First-principles data

Ge(110), with one H on each top Ge atom, etch step (*Ge)(*GeH)2GeH + NH3(g) → (*GeH)2GeH(NH2) + *GeH (NH3 breaking the Ge-Ge back bond), 1.36 nm² cell by r²SCAN+rVV10 → newly formed Ge–N bond distance in the product state 1.86 Å, newly formed Ge–H bond distance in the product state 1.53 Å